| crystal | space group | theory | remark | magnetization M [μB per atom] | measured |
|---|---|---|---|---|---|
| niobium gallium silicide NbGaSi | #153 | r²SCAN | - | 0.00 | - |
| PaSbTe | #139 | r²SCAN+rVV10 | - | 0.00 | - |
| barium manganese chromium fluoride BaMnCrF7 | #74 | GGA-PBE | - | 0.00 | - |
| lithium barium sulfide Li4BaS3 | #121 | r²SCAN | - | 0.00 | - |
| PbRe2O8 | P-3m1 | r²SCANh | - | 0.00 | - |
| RuI2F4 | #2 | r²SCAN+rVV10 | - | 0.00 | - |
| intermetallic TiGa2 | #65 | r²SCAN | - | 0.00 | - |
| ytterbium lutetium copper selenide YbLuCuSe3 | #63 | r²SCAN+rVV10 | - | 0.00 | - |
| HfZrNi4Si4 | P4/mmm | r²SCAN | - | 0.00 | - |
| dipotassium hexaiodorhenate (K2ReI6) | #225 | r²SCAN+rVV10 | - | 0.00 | - |
| claudetite (arsenious oxide) | #14 | DFT-LDA | - | 0.00 | - |
| Ru2Br3Cl12 | #2 | r²SCAN+rVV10 | the magnetic order is undecided | 0.29 | - |
| potassium manganese oxide KMn3O6 | #63 | GGA-PBE | - | 1.00 | - |
| Gd2ZnTiO6 | P21/c | GGA-PBE | - | 0.00 | - |
| Ca2La2Cu4O9 | C2/m | r²SCAN+rVV10 | - | 0.00 | - |
| thorium aluminum carbide ThAl2C | #194 | GGA-PBE | - | 0.00 | - |
| FeTaSe3 | C2/m | r²SCAN+rVV10 | - | 0.00 | - |
| NiAs-type manganese bismuthide | - | r²SCAN+rVV10 | - | 1.95 | saturation moment per atom 1.98 μB (NiAs type, annealed above 200 C) |
| AlHSe | #19 | r²SCAN+rVV10 | - | 0.00 | - |
| lithium nickel fluoride LiNiF4 | #36 | r²SCAN+U | - | 0.00 | - |
| CuRbBr3Cl | #5 | r²SCAN+rVV10 | - | 0.00 | - |
| lithium manganese nickel silicide LiMnNiSi | #129 | r²SCAN | - | 0.00 | - |
| intermetallic ZrPd3Cd2 | #164 | r²SCAN | - | 0.00 | - |
| XeKr | Fm-3m | GGA-PBE | - | 0.00 | - |
| sodium lithium calcium fluoride NaLiCa2F6 | #146 | r²SCAN | - | 0.00 | - |
| CaFe2F6 | P-31m | r²SCAN | - | 0.00 | - |
| strontium zinc platinum oxide Sr3ZnPtO6 | #167 | r²SCAN | - | 0.00 | - |
| Ba3B4O8Cl2 | #13 | r²SCAN+rVV10 | - | 0.00 | - |
| Cr(OH)Cl2·H2O | #8 | r²SCAN+U+rVV10 | - | 0.38 | - |
| PbBi2O6 | P-31m | DFT-LDA | - | 0.00 | - |
| Sr2KClF4 | #99 | r²SCAN | - | 0.00 | - |
| delta-uranic oxide | - | r²SCAN | - | 0.00 | - |